Calculated properties

compound; space group; system; method; mean atomic volume [A^3/atom]
Ga1 N2 Ni1 Zr4; P-6m2; -1.5% (0001) biaxial strain; MACE-MPA-0 (machine-learned potential); 15.3
As2 V1; I4/mmm; -; DFT (PBEsol); 14.8
C3H6CrN2O6; P21/m; at 1 GPa; rVV10; 9.7
TaNiCu2; Pmmn; -; DFT (r2SCAN); 12.7
Mg1 Te2 Zr1; P6_3/mmc; at 0.5 GPa; PET-OMAD-S (machine-learned potential); 24.2
Cu1 Ni2 Sn4; R-3m; +2% (0001) biaxial strain; DFT (r2SCAN); 19.2
Mo1 O6 V2; P-31m; -; DFT (PBEsol); 10.0
Mg1 Pb3 Se2 Te2; Cmmm; -; MACE-MPA-0 (machine-learned potential); 30.7
Cd2 Pb3 Se5; R-3m; -; MACE-MPA-0 (machine-learned potential); 27.4
Ge5Si7C4; Pm; -; PET-OMAD-S (machine-learned potential); 15.4
Ga1 Ni1 O6 Si2; R3; R3 ordering, 46% unlike pairs; MACE-MPA-0 (machine-learned potential); 10.1
PtNi7B4; Cmm2; -; HSEsol; 8.8
Hg2Cd6S7Se; P3m1; +2% biaxial strain in the (11-20) plane; PET-OMAD-S (machine-learned potential); 25.7
Au1 W3; Pm-3n; uniaxial [111] strain of -0.8%; SevenNet-l3i5 (machine-learned potential); 16.5
F6 Sb1 Tl1; R-3; -; DFT (PBEsol); 16.3
RuAlC; P21/m; -; DFT (PBEsol); 12.1